Calculated properties

Crystal, Space group, Functional, Volume [Å³/atom]
cubic Eu6In2NH, "Fm-3m, #225", r²SCAN+rVV10, 26.0
monoclinic RbK2MnCl6, "P21/c, #14", r²SCAN+U+rVV10, 28.5
Y4MnZn, P-1, r2SCAN, 26.7
CaScMg4, C2/m, r2SCAN, 25.4
Ca3Ni6RuB2, R-3m, r2SCAN, 13.5
triclinic PdAgAu4, "P-1, #2", r2SCAN, 17.0
Hf2MoFe5B2, P4/mbm, r2SCAN, 11.6
trigonal TiNb3In2C2, "P3m1, #156", r2SCAN, 15.6